According to PBEsol on HSE06 geometries, In on Si's site next to a vacancy of Si in diamond cubic Si (Fd-3m) (charge -1, spin 1, about D3d symmetry, nucleus: Si with 4 Si at 2.36 to 2.38 Å, 3.94 Å from the atom with the most spin, mean of 6 alike) (remark: the isotropic part lacks core polarization) has a ²⁹Si Fermi contact term of -4.97 MHz and a b(²⁹Si) (A∥ = a + 2b) of -0.73 MHz.